DFT results

the Σ9 (771)/(-5-57)[1-10] asymmetric tilt grain boundary in rock-salt MgO by DFT-HSE06 (remark: from thin grains and few k-points, so it can be tenths of an eV off; the two grains' band edges are offset, which narrows the gap) => theoretical E_g 4.38 eV, highest occupied level minus bulk valence band maximum 0.97 eV, energy of the lowest empty state relative to the bulk conduction-band edge -1.15 eV
Gd-doped antipolar orthorhombic Pbca HfO₂ with 6.25% Gd on the cation sites and 1.56% charge-compensating O vacancies on the O sites, clamped to the polar phase's (001) plane at +1% biaxial strain, in its own lowest orientation, one quasi-random Hf30Gd2O63 cell by DFT-r2SCAN (remark: not checked against measurements) => energy relative to the polar orthorhombic Pca2_1 film -14.8 meV per formula unit
polar orthorhombic (Pca21) Hf0.75Zr0.25O2 with Al on 6.25% of the cation sites and compensating vacancies on 1.56% of the O sites, stress-free, one quasi-random Hf23Zr7Al2O63 cell, lowest unconstrained path found for polarization reversal in 32 formula units by r²SCAN+rVV10 (remark: not checked against measurements) => polarization reversal barrier 31.0 meV per formula unit
intermediate of the gas-phase protolysis Ir(hfac)(CO)2 + N2H4 → Ir(NH2NH)(CO)2 + Hhfac, singlet, whose only reacting bonds are the old H-N and the new Ir-N; Hhfac: hexafluoroacetylacetone (enol), hfac: hexafluoroacetylacetonate by PW6B95-D3(BJ)//ωB97X-D3(BJ) (remark: not checked against measurements) => H_rel (298 K, separated reactants as zero) 20.7 kJ mol⁻¹
O diffusion in bulk Al by DFT-r2SCAN (remark: this method missed its lab check) => Arrhenius activation energy for diffusion, including any point-defect formation term 1.24 eV
amorphous mixed oxide of indium, gallium and zinc in the atomic proportions 2:3:1, Ga atom (with a share of the trapped electrons; neighbours O at 1.87, 1.88 and 1.95 Å; nearest metal In at 2.68 Å; 1.64 Å from the defect) at an O vacancy (charge 0; the missing O was bonded to 1 In and 2 Ga; nearest metals Ga at 1.6 Å, In at 1.7 Å, Ga at 2.2 Å, Zn at 2.9 Å and In at 3.1 Å) by DFT-r2SCAN (remark: not checked against measurements; a learned potential made the glass; with the core hole its sign may differ) => Ga 1s binding energy shift in the initial-state approximation, relative to the Ga mean in the pristine film 0.17 eV, initial-state chemical shift of the Ga 1s XPS binding energy from the same atom's defect-free value 0.04 eV
AlIn₃As₄ (space group P4̄3m), niobium substitutional on indium, an ordered alloy by r²SCAN+rVV10 => Bader charge on Nb for defect charge state q = +2 1.48 e, Bader charge on Nb for defect charge state q = +1 1.38 e, Bader charge on Nb for defect charge state q = 0 1.24 e
MoSi₂ (space group I4/mmm), cobalt substitutional on silicon by RPBE on r²SCAN geometries (remark: not checked against measurements; may not be converged with the cell's size) => heat of solution of cobalt (references: bulk Co and bulk Si) 1.95 eV
OH-terminated α-cristobalite SiO₂(101), 4.9 single SiOH/nm², reaction O-Co(C5H5)* + N2H4 → O-Co(NHNH2)* + CpH (co-reactant's ligand exchange; following O-H* + CoCp2 → O-Co(C5H5)* + CpH; the grafted Co is bonded to one O and one OH of the surface), 1.63 nm² cell by rev-vdW-DF2//r²SCAN+rVV10 (remark: r2SCAN+rVV10 missed its lab check on barriers; a lower path may exist; a spin crossing wasn't calculated; its electronic state is in doubt; the reference surface isn't in its lowest form) => E_TS relative to separated reactants -0.29 eV
short-circuited capacitor of tetragonal P4mm PbZr₀.₅Ti₀.₅O₃(001) with VN(001) electrodes, 17 cation planes thick, ending in (Zr,Ti)O2, ordered alloy, rock-salt VN strained to fit the film, abrupt single-domain model by RPBE on r²SCAN+rVV10 geometries (remark: not checked against measurements; sensitive to spin; carriers spilled into the film in r2SCAN+rVV10, so barriers and fields reflect a pinned band edge, not the interface) => out-of-plane internal field E_int in the film (positive if parallel to the polarization) -2.1 MV/cm
gallium zinc oxide (amorphous, 1 Ga per 1 Zn), Ga atom (bonded to 4 O; 3.99 Å from the defect) at interstitial H (charge -1; as H on metal; nearest metals Ga at 1.5 Å, Zn at 2.1 Å, Ga at 2.7 Å, Zn at 2.9 Å and Ga at 3.1 Å) by DFT-r2SCAN (remark: not checked against measurements; a learned potential made the glass; usually not the lowest form at this charge; includes a lasting rearrangement of the glass; without the cell's charged background, about 0.2 eV higher per unit of positive charge; with the core hole its sign may differ) => Ga 1s binding energy shift in the initial-state approximation, relative to the Ga mean in the pristine film 0.18 eV, initial-state chemical shift of the Ga 1s XPS binding energy from the same atom's defect-free value -0.21 eV
diamond(111), with one H on each top C atom, gain peak (mostly the antisymmetric deformation of CH3 bonded to N; the lower in wavenumber of 2 such) in the infrared difference spectrum (after less before, reacting groups only, field normal to the surface, 20 cm-1 line width) of the step C-H* + Hf(NMe2)4 → C-Hf(NMe2)3* + HNMe2, 0.9 nm² cell by r²SCAN+rVV10 (remark: the product may have lower forms) => harmonic normal-mode frequency 1462 1/cm